Computed values

According to r²SCAN+rVV10, a shorted FeCAP made of (111)-oriented Pca21 Hf0.5Zr0.5O2 and Ru(0001) electrodes (6 cation planes thick, ordered alloy, hcp Ru strained to fit the film, abrupt single-domain model, polarization counted from cubic fluorite, with Mo in place of the metal of the electrode's first plane at its top interface, polarized away from the top interface, at the interface that the polarization points away from) (remark: not checked against measurements) has an areal density of contacts from the film's Zr to the electrode's Mo of 15.5 per nm², a shortest length of contacts from the film's Zr to the electrode's Mo of 3.03 Å and a mean length of contacts from the film's Zr to the electrode's Mo of 3.38 Å.